Simulation summary

compound, case, theory, remark, smallest bonded Al–F distance [Å], maximum Al–F bond length [Å], smallest bonded Al–O distance [Å], maximum Al–O bond length [Å]
amorphous Al2O3 with 7.2 F per nm², surface Al atom (bonded to 2 F and 3 O; 1.5 Å below the surface's top heavy atom), r2SCAN+rVV10, "one small patch, and a learned potential made the glass; the surface is metastable, as it has a lower form", 1.66, 2.03, 1.79, 1.95